Calculated properties

formula; method; remark; result
P63/mmc Hf2S(10-10) on R-3m KHoS2(0001); r²SCAN+rVV10; this method failed a lab check: work of separation; W_sep 0.242 J/m2
B13C2(0001) (R-3m)/FeSe2(001) (Pnnm) interface; r²SCAN+rVV10; this method failed a lab check: work of separation; W_sep 2.86 J/m2
P42/mnm TiO2(101) on P63/mmc SrAgP(10-12); r²SCAN+rVV10; -; "W_sep 1.20 J/m2; shortest interatomic distance across the interface 2.31 Å; interface dipole Δ 1.16 eV"
BN(111)A (F-43m)/ZnSiO3(100) (C2/c) interface, fit 2; r²SCAN+rVV10; -; "W_sep 2.32 J/m2; shortest interatomic distance across the interface 1.48 Å; interface dipole Δ 1.62 eV"
In(101) (I4/mmm)/Cu2GeTe3(010) (Imm2) interface; r²SCAN+rVV10; -; "W_sep 0.595 J/m2; shortest interatomic distance across the interface 2.67 Å; V_CPD -0.712 eV"
Pt(111)/ZrSiO4(101); r²SCAN+rVV10; this method failed a lab check: a work of adhesion's change between two substrates; "W_sep 1.14 J/m2; work of adhesion (limited to the metal's work of cohesion) 1.14 J/m2; Young contact angle θ_Y 117 °"
C(0001) (P63/mmc)/LaPd3(100) (Pm-3m) interface; r²SCAN+rVV10; -; "W_sep 0.791 J/m2; shortest interatomic distance across the interface 2.90 Å; V_CPD 1.24 eV"
P-6m2 InSe(0001) on R-3m KNdTe2(0001); r²SCAN+rVV10; -; "W_sep 0.202 J/m2; shortest interatomic distance across the interface 3.21 Å; interface dipole Δ 1.81 eV"
TaTe4(100) (P4/mcc)/MgO(100) (Fm-3m) interface; r²SCAN+rVV10; this method failed a lab check: work of separation; W_sep 0.310 J/m2
TiAl(001) (P4/mmm)/IrO2(110) (P42/mnm) interface; r²SCAN+rVV10; -; "W_sep 5.89 J/m2; shortest interatomic distance across the interface 1.92 Å; V_CPD -1.36 eV"
P63/mmc Tb(0001) on C2/m Sc2Si2O7(010), fit 2; r²SCAN+rVV10; this method failed a lab check: work of separation; W_sep 1.61 J/m2
Ag(100) (Fm-3m)/K2HgO2(001) (I4/mmm) interface; r²SCAN+rVV10; this method failed a lab check: work of separation; W_sep 0.327 J/m2
Pnma LaYO3(100) on P42/mnm GeO2(100); r²SCAN+rVV10; -; "W_sep 1.59 J/m2; shortest interatomic distance across the interface 1.82 Å; interface dipole Δ -2.86 eV"
R3m CsGeI3(11-20) on Pm-3m BaSnO3(100), fit 2; r²SCAN+rVV10; -; "W_sep 0.243 J/m2; shortest interatomic distance across the interface 2.89 Å; interface dipole Δ 0.269 eV"
P21 Te2O5(100) on Pnma Ca2Ge(001); r²SCAN+rVV10; -; "W_sep 3.29 J/m2; shortest interatomic distance across the interface 1.91 Å; interface dipole Δ 3.81 eV"
KLaTe2(11-20) (R-3m)/Bi2Te3(0001) (R-3m) interface; r²SCAN+rVV10; -; "W_sep 0.330 J/m2; shortest interatomic distance across the interface 3.34 Å; interface dipole Δ -0.340 eV"